Computed values

crystal; case; theory; remark; hafnium partial atomic charge (IAO scheme, ground state) [e]
monoclinic-phase (001) HfO2 on top of a-SiO2; "Hf atom (bonded to 7 O at 2.05 to 2.23 Å; 6.3 Å into the monoclinic HfO2 from the interface) in a stack"; HSE06; one small model of the interface; 1.54